DFT results

r²SCAN+D4 gives Cu substituting for Cd (CuCd) in BaCdOSe (P63mc) (1 in 8) a total spin moment ms of the cell of 1 μB and a largest on-site spin moment of 0.438 μB.

DD-RSH-CAM predicts that Fe substituting for Al in zinc-blende AlAs (F-43m) (1 in 27) has a total spin moment ms of the cell of 5 μB and a largest on-site spin moment of 4.063 μB.

WC+U predicts that neutral interstitial H (H_i) in bixbyite manganese(III) oxide (Ia-3) (40-atom cell) has a total spin moment ms of the cell of 63 μB and a largest on-site spin moment of 3.662 μB.

DFT (r2SCAN) gives P substituting for Se (PSe) in BaAl2Se2Te2 (Cccm) (1 in 8) a total spin moment ms of the cell of 1 μB and a largest on-site spin moment of 0.315 μB.